Computed values

compound, symmetry, case, theory, remark, result
Ta3NbCo8Ga4, #221, -, PBEsol, -, energy of mixing from TaCo2Ga and NbCo2Ga in the Fm-3m structure -0.281 meV/atom
PtAg3HgCu3, #47, -, r2SCAN+SOC, -, density of states within about 0.4 eV of the Fermi level 0.265 states/eV per atom
HfCo4As2(100) slab, #136, film thickness 7.0 Å, HSE06, -, calculated band gap 0.00 eV
Sc6Au5Ga, C2/m, "neutral Au vacancy (8-fold site), 36-atom cell", PBEsol, -, density of states within about 0.4 eV of the Fermi level 0.785 states/eV per atom
Y2SnC, R-3m, "neutral Sn vacancy, 28-atom cell", r2SCAN+SOC, -, density of states within about 0.4 eV of the Fermi level 0.322 states/eV per atom
Pt3Ni5, #65, "neutral V_Pt center (next to 10 Ni and 2 Pt), 32-site supercell", HSE12, -, net spin moment of the cell 25.79 μB; largest spin moment on one atom 1.418 μB
Ag2Al7, P-31m, "(11-20) surface, 10.2 Å film", SevenNet-0 (machine-learned potential), -, surface energy 0.55 J/m²
YPtAg, #11, -, r2SCAN+D3(BJ)+SOC, -, density of states within about 0.4 eV of the Fermi level 0.433 states/eV per atom
PtS2, -, "Fe substituting for Pt in a sheet, 8.33% Fe", HSE06, doubtful, electron affinity 5.00 eV
Mg4AlSn, P4/mmm, "Zn substituting for Al, 1 in 4", LAK, -, density of states within about 0.4 eV of the Fermi level 0.324 states/eV per atom
Rb2TeO2F4(110) slab, #12, film thickness 5.2 Å, HISS, -, calculated smallest direct gap 6.266 eV
MnPd3Al4, P4/mmm, "(110) surface, 6.3 Å film", PBEsol, -, calculated band gap 0.00 eV
ZrRuAl, #63, "neutral V_Ru center, 36-site supercell", r²SCAN, -, mean outward shift of the defect site's first shell of neighbours 0.031 Å; largest shift of a host atom 0.104 Å
Mg4CuO5, #139, "Bi_Cu center, 1 out of 5", r²SCAN, -, density of states within about 0.4 eV of the Fermi level 0.093 states/eV per atom; spin polarisation near the Fermi level -69.40 %; net spin moment of the cell 3 μB; largest spin moment on one atom 0.511 μB
Ti4SnC2Se, #187, "neutral Ti_Sn center, 32-site supercell", HSE06, -, density of states within about 0.4 eV of the Fermi level 0.379 states/eV per atom
Y2RuNi3Ga4, #115, "neutral Ru_Y center, 30-site supercell", r²SCAN, -, density of states within about 0.4 eV of the Fermi level 0.535 states/eV per atom
Sn2Si5C6Ge, #8, -, r2SCAN+rVV10+SOC, doubtful: it includes the strain energy of another functional's geometry, formation energy 0.19 eV per atom
VSn2Pt2Se10, #164, "neutral vanadium interstitial, 45-site supercell", HSE06+D3(BJ), -, net spin moment of the cell 7.776 μB; largest spin moment on one atom 2.150 μB
AgGa2Se4, #111, "Au_Ag center, 1 out of 4", PBEsol, -, density of states within about 0.4 eV of the Fermi level 0.410 states/eV per atom
MgTi4S8, #166, "Cl_S center (3-fold site), 1 out of 32", PBEsol, -, density of states within about 0.4 eV of the Fermi level 0.452 states/eV per atom
ScPdAu4(010) slab, #12, film thickness 12.9 Å, v2-sregTM, -, density of states within about 0.2 eV of the Fermi level 0.450 states/eV per atom
Y3AuAl3Ge2, P-62m, "(10-10) surface, 6.0 Å film", HSE06, doubtful: it includes the strain energy of another functional's geometry, surface energy 1.07 J/m²
ZrNbAlC, #164, -, r²SCAN, -, lattice constant a 3.212 Å; lattice constant c 14.25 Å
Hf2Ni2AlSb, #43, "Sc_Hf center, 1 out of 8", HSE06, "doubtful: the k-mesh, or the interpolation on it, may be too coarse", calculated widest gap near the Fermi level 0.521 eV
RbNa2H3, #71, -, MACE-MPA-0 (machine-learned potential), -, formation energy -0.23 eV per atom
WPd5Cu4(101) slab, #123, film thickness 11.0 Å, HISS, -, density of states within about 0.2 eV of the Fermi level 0.295 states/eV per atom
Cu2GaAsSe4(100) slab, #121, film thickness 14.2 Å, PET-OMat-S (machine-learned potential), -, surface energy 0.48 J/m²
CaPdIn2, Cmcm, "(001) surface, 3.9 Å film", HSE06, -, density of states within about 0.2 eV of the Fermi level 0.798 states/eV per atom
Mg5MnS6, #12, "Fe_Mn center, 1 out of 4", r²SCAN, -, calculated widest gap near the Fermi level 1.186 eV; calculated gap between filled and empty levels 1.186 eV
Pd2MgAl, #123, -, PBEsol, -, density of states within about 0.4 eV of the Fermi level 0.368 states/eV per atom
LuCu2O4, #88, "neutral V_O center, 28-atom host supercell, chemical potentials taken from the elemental phases", PBEsol, -, formation energy 2.19 eV
Ti5Ru2C3, #166, "neutral V_Ti center (site 3 of 3), 40-site supercell", r²SCAN, -, density of states within about 0.4 eV of the Fermi level 0.489 states/eV per atom